Simulation summary

- B19 IrMo in Pmma, No. 51, single titanium impurity atom: r2SCAN titanium heat of solution -1.06 eV, titanium solution energy E_sol at saturation 0.54 eV, volume change per Ti solute atom 0.6 Å3